Calculated properties

A (110) slab of orthorhombic Ta2O5 (tantala) (Cmmm, No. 65) (7.4 Å thick film) was studied in optB88-vdW, where its ionization potential (IP) equals 6.6 eV.